DFT results

- tetragonal cadmium indium selenide [P-42m], +1% biaxial strain in the (001) plane: mBJ electron effective mass 0.21 m_e [observed: unstrained CdIn2Se4 (α, P-42m): electron mass = 0.15 m_e (300 K, thermoelectric power)]